DFT results

ThIrSb (#62)
functional: r²SCAN
ρ_calc: 13.22 g/cm3
energy relative to competing phases: 67 meV atom⁻¹
cohesive energy (E_coh): 6.19 eV per atom
N(E_F): 0.15 per eV per atom

Tl4HgI2Br4 (P4/mnc)
functional: r2SCAN+rVV10
ρ_calc: 7.31 g/cm3
energy relative to competing phases: 6 meV atom⁻¹
cohesive energy (E_coh): 2.51 eV per atom

CeCl2F6 (#121)
functional: r2SCAN+rVV10
ρ_calc: 3.91 g/cm3
energy relative to competing phases: 129 meV atom⁻¹
cohesive energy (E_coh): 3.71 eV per atom

LiLa2Rh (#225)
functional: r2SCAN+rVV10
ρ_calc: 6.64 g/cm3
energy relative to competing phases: 138 meV atom⁻¹
cohesive energy (E_coh): 4.28 eV per atom
N(E_F): 0.73 per eV per atom

demicheleite-(Br) (bismuth sulfobromide)
functional: vdW-DF-cx
ρ_calc: 6.66 g/cm3
energy relative to competing phases: -33 meV atom⁻¹
lab value: density 6.83 g/cm³ (298 K, X-ray)

Li2CdSnS4 (I-42m)
functional: r²SCAN
ρ_calc: 3.41 g/cm3
energy relative to competing phases: -7 meV atom⁻¹
cohesive energy (E_coh): 3.42 eV per atom

Rb3CuS2 (#167)
functional: r2SCAN+rVV10
ρ_calc: 3.17 g/cm3
energy relative to competing phases: -32 meV atom⁻¹
cohesive energy (E_coh): 3.19 eV per atom

SrAgCl (P4/nmm)
functional: vdW-DF3-opt2
ρ_calc: 5.08 g/cm3
energy relative to competing phases: 158 meV atom⁻¹
N(E_F): 0.31 per eV per atom

2H-niobium disulfide (#194)
functional: rev-vdW-DF2
ρ_calc: 4.60 g/cm3
energy relative to competing phases: -18 meV atom⁻¹
N(E_F): 0.92 per eV per atom
lab value: density 4.41 g/cm³ (hexagonal)

Li2LaIn (#216)
functional: r²SCAN
ρ_calc: 4.37 g/cm3
energy relative to competing phases: 89 meV atom⁻¹
cohesive energy (E_coh): 2.69 eV per atom
N(E_F): 0.15 per eV per atom

LaAuSb2 (#129)
functional: r2SCAN+rVV10
ρ_calc: 9.23 g/cm3
energy relative to competing phases: 30 meV atom⁻¹
cohesive energy (E_coh): 4.28 eV per atom
N(E_F): 0.24 per eV per atom

K2Lu3Zn6Ge4 (#164)
functional: r²SCAN
ρ_calc: 6.44 g/cm3
energy relative to competing phases: 39 meV atom⁻¹
cohesive energy (E_coh): 3.03 eV per atom
N(E_F): 0.31 per eV per atom

LiRuIr2Zn2 (#38), spin-unpolarized
functional: r²SCAN
ρ_calc: 12.82 g/cm3
cohesive energy (E_coh): 4.30 eV per atom
N(E_F): 0.938 per eV per atom

Pd3HgTlPb (#187)
functional: r²SCAN
ρ_calc: 12.01 g/cm3
energy relative to competing phases: 17 meV atom⁻¹
cohesive energy (E_coh): 3.18 eV per atom
N(E_F): 0.54 per eV per atom

PtSnS (#29)
functional: r2SCAN+rVV10
ρ_calc: 9.94 g/cm3
energy relative to competing phases: -118 meV atom⁻¹
cohesive energy (E_coh): 4.90 eV per atom
lab value: PtSnS (orthorhombic): density 10.06 g/cm³ (X-ray density)

sodium germanate (#36)
functional: r²SCAN
ρ_calc: 3.36 g/cm3
energy relative to competing phases: -60 meV atom⁻¹
cohesive energy (E_coh): 4.37 eV per atom
lab value: density 3.31 g/cm³ (295 K)